First-principles data

According to PBE0-D3(BJ) on r2SCAN+rVV10 geometries, the reaction Zr-O + H2S → Zr-SH + H-O of one molecule with one Zr-O bond in ZrO₂ glass (for one 2.01 Å Zr–O bond chosen for its low-energy transition state, attacked Zr coordinated by 6 O, leaving O by 3 Zr, Zr–O–Zr angles 99° and 151° to that bond) (remark: a learned potential made the glass; the attacked bond doesn't fully break) has a calculated supercell band gap at Γ in the product state of 5.66 eV. According to HSE06 on r2SCAN geometries, a Zn atom (neighbours O at 1.87, 1.88 and 1.90 Å; nearest metal Ga at 2.83 Å; 2.78 Å from the defect) at an O vacancy holding one H (charge 0; as H on metal; the missing O was bonded to 2 Ga and 1 Zn; nearest metals Ga at 2.1 Å, Ga at 2.5 Å, Zn at 2.7 Å, Ga at 3.4 Å and In at 3.4 Å) in amorphous InGaZnO4 of low density (5.24 g/cm³) (remark: not checked against measurements; a learned potential made the glass; the isotropic part lacks core polarization; this form is never the stable one in HSE06) has an isotropic part of the ⁶⁷Zn hyperfine interaction of -2.6 MHz, a zinc-67 principal hyperfine parameter A of smallest magnitude of -2.2 MHz, a ⁶⁷Zn hyperfine principal value (intermediate in magnitude) of -2.7 MHz and a principal ⁶⁷Zn hyperfine coupling constant of largest magnitude of -2.9 MHz. According to rev-vdW-DF2, the reaction CH3CH2OH* → CH3CH2O* + H* on Mo(110) precovered with 2.7 CH2CHCH2 per nm² (1.12 nm² cell) (remark: not checked against measurements) has a reaction energy at infinite separation of the adsorbed species of -1.60 eV. At the r2SCAN+rVV10 level, erbium-doped ZrO₂ in the polar Pca2_1 phase, Er on 6.25% of cation sites with compensating V_O on 1.56% of O sites (film orientation (111), biaxial strain 0%, one Zr₃₀Er₂O₆₃ SQS, switching path: uniform, polar ↔ spacer layer swap) (remark: this method missed its lab check; real films switch at far lower fields) shows an intrinsic coercive field from the maximum slope of the switching path, forward of 7.6 MV/cm and an Ec (intrinsic, max. path slope, backward) of 6.1 MV/cm. According to harmonic transition-state theory on rev-vdW-DF2, splitting of chemisorbed CH₃C(CH₃)N into adsorbed CH₃C(CH₂)N and a hydrogen adatom on Al-terminated NiAl(100) (remark: this method missed its lab check on barriers) has a log₁₀ of the forward rate constant kf (s⁻¹) at 200 °C of 3.7, a log₁₀ of the forward rate constant kf (s⁻¹) at 300 °C of 5.1, a log₁₀ of the forward rate constant kf (s⁻¹) at 400 °C of 6.1 and a lg(k_rev/s⁻¹) at 300 °C, site-normalised, unit coverages of 1.7. At the r2SCAN-D4/SMD//B3LYP-D4 level, the wet-etch step in which water, helped by H₃PO₄, breaks the Si-O bond of Si(OH)F₂-OH in aqueous solution (explicit solvation by 3 further H2O, 1 mol dm⁻³ etchant, by an associative mechanism) (remark: this method missed its lab check) shows an activation free energy at 25 °C (largest rise from the reactants or any earlier minimum) of 31.9 kJ/mol and a log10 of the per-bond transition state theory rate in s⁻¹ at 25 °C in 1 M etchant of 7.2. At the transition-state theory on PBEsol with r2SCAN+rVV10's prefactor level, a single Bi adatom at an A step (with a square microfacet) of Ag(111) (remark: the same calculation in r2SCAN+rVV10 missed its lab check on barriers) shows a step-edge diffusion hop rate per path along the lower side of the step at 25 °C of 1.7e+06 s⁻¹, a step-edge diffusion hop rate per path along the lower side of the step at 100 °C of 2.8e+07 s⁻¹, a step-edge diffusion hop rate per path along the lower side of the step at 250 °C of 6.5e+08 s⁻¹ and a step-edge diffusion hop rate per path along the lower side of the step at 400 °C of 3.7e+09 s⁻¹. According to ωB97X-D3(BJ), the gas-phase protolysis In(CH3)3 + HBr → In(CH3)2Br + CH4 has an entropy of the singlet transition state relative to the separated reactants at 298 K and 1 bar of -140.9 J/(mol K) and a ZPVE term in the enthalpy barrier for the singlet channel with respect to infinitely separated reactants of 1.6 kJ/mol. At the optB86b-vdW on r2SCAN geometries level, Rh on Zr's site in ZrC (space group Fm-3m) (remark: not checked against measurements) shows a Rh impurity formation energy, referenced to bulk Rh and bulk Zr of 4.47 eV. According to r2SCAN-D4/SMD//B3LYP-D4, aqueous-phase rupture of the Ge–N linkage in GeF₃-NH₂, a molecular model of surface-oxidised germanium nitride, by water alone (extra explicit H2O: 3, medium: pure water, mechanism: associative) (remark: this method missed its lab check) has a relative Gibbs energy of TS4 (Ge-O bond forming, 25 °C, separated reactants = 0) of -53.8 kJ/mol, a relative Gibbs energy of intermediate 4 (adduct, 25 °C, separated reactants taken as zero) of -92.7 kJ/mol, a free energy of TS5 with respect to the isolated reactants, Ge-N rupture plus H transfer, 25 °C of -16.6 kJ/mol and a relative free energy of the product complex (PC) at 25 °C, with the sum of the isolated reactants set to zero of -96.8 kJ/mol. At the HSE06 hybrid DFT level, a •N≡Ga3 dangling bond with the N replaced by Se, near the interface of SiO₂ on polar-face GaN (1.1 Å into the GaN from its (0001̄) nitrogen-face interface with SiO₂ (interface 2)) (remark: one site in one model; its depth differs with its charge) shows a net spin polarization N↑ − N↓ in charge state +2 of 0.00 μ_B, a shortest bond length of the Se atom, to O, charge state +2 of 1.860 Å and a Q(Se) from IAO analysis, charge state +2 of 0.49 e. At the r2SCAN with half a core hole level, an O atom (neighbours Ga at 1.84 Å (which has 4 O), Ga at 1.90 Å (5 O), In at 2.11 Å (5 O); 2.9 Å from the defect) at an O vacancy (charge +2; the missing O was bonded to 2 Ga and 1 Zn; nearest metals Ga at 1.9 Å, Zn at 2.6 Å, Ga at 2.6 Å, Ga at 3.3 Å and Zn at 3.4 Å) in amorphous In-Ga-Zn oxide (In:Ga:Zn = 1:3:2) (1 eV broadening, energy scale calibrated to ZnO's measured peak) (remark: not checked against measurements; a learned potential made the glass) shows an oxygen K-edge photoabsorption cross section at peak 1 of 5 of 0.84 Mb, an oxygen K-edge photoabsorption cross section at peak 2 of 5 of 1.27 Mb, a σ_peak (O K-edge XAS, peak 3 of 5) of 0.71 Mb, an absolute height of the 4th of 5 oxygen K-edge XAS peaks of 0.58 Mb and an absolute height of the 5th of 5 oxygen K-edge XAS peaks of 0.51 Mb.